First-principles data

| Crystal | Space group | Theory | Volume [Å³ per atom] |
|---|---|---|---|
| RuPt2NiAl4 | Pmmm | PET-OMat-S (machine-learned potential) | 13.7 |
| HfSi4Zr | Pmma | PET-MAD-S 1.6 (machine-learned potential) | 16.4 |